Simulation summary

A freestanding sheet of molybdenum(IV) telluride was studied in LDA, where its ionization potential (IP) equals 5.10 eV. Within PBEsol, W2MoO9 [Cmmm, orthorhombic] is found to have a theoretical bandgap energy of 0.20 eV. Within LDA, a freestanding sheet of carbon (-1.2% biaxial strain in its plane) is found to have an E_strained − E_unstrained of 10.33 meV/atom and a mean in-plane 2D stress (positive = tensile) of -5.318 N/m. Within PBEsol, MgCdZnO3 [Cm, monoclinic] (at 8 GPa) is found to have a longest Mg–neighbour distance in the first coordination sphere of 1.933 Å and a relative change in volume ΔV/V0 of -5.609 %. NaAg3Cl4 [P-43m, cubic] was studied in r²SCAN+D3(BJ), where its atomic volume equals 26.9 A^3/atom. CsCu3S2 [P-3m1, trigonal] (-3% uniaxial strain along [1-100]) was studied in WC, where its theoretical bandgap energy equals 1.62 eV. Within RPBE, TaSbO5 [Pm] (at 12 GPa) is found to have a theoretical bandgap energy of 1.31 eV. KBiTi2O6 [Fm-3m] (at 8 GPa) was studied in PBE, where its atomic volume equals 11.6 A^3/atom. ordered W0.75Mo0.25S1.5Te0.5 [Pm, monoclinic] (+1.5% biaxial strain in the (001) plane, other dimensions held) was studied in r²SCAN+D3(BJ), where its ⟨dNN⟩ equals 2.460 Å, its d_min(Mo–first shell) equals 2.417 Å and its longest Mo–neighbour distance in the first coordination sphere equals 2.712 Å. Within CHGNet 0.3.0 (machine-learned potential), TiSiC2 [P63mc, hexagonal] (at 4 GPa) is found to have a lowest ω_opt(Γ) (< 0 if imaginary) of 31.82 cm-1. antifluorite dimagnesium plumbide (-1.5% uniaxial strain along [001]) was studied in PBEsol, where its density ρ equals 5.367 g/cm3, its ⟨dNN⟩ equals 2.951 Å, its d_min(Mg–first shell) equals 2.951 Å, its longest Mg–neighbour distance in the first coordination sphere equals 2.951 Å and its avg. transverse strain εT equals 0.458 %. In experiments on unstrained Mg2Pb (antifluorite, Fm-3m), the density is 5.1 g/cm³. BiP3Se2Te4 [Imm2, orthorhombic] was studied in revPBE, where its atomic volume equals 27.5 A^3/atom. Within PBE, MnIrNiSn7 [Fmm2] is found to have an atomic volume of 21.1 A^3/atom. Within rSCAN, KMgSb [P4/nmm, tetragonal] (-1.5% biaxial strain in the (001) plane) (remark: doubtful) is found to have a mh* (harmonic average over directions) of 0.538 m_0. InAl2NSb2 [I-4m2] was studied in PET-OMat-S (machine-learned potential), where its C11 equals 54.58 GPa, its C12 equals 71.86 GPa, its C13 equals 61.56 GPa, its C33 equals 70.98 GPa and its C44 equals 19.50 GPa. Within PBEsol, La4Y2O9 [C2/m, monoclinic] (at 5 GPa) is found to have a theoretical minimum vertical band gap of 3.890 eV.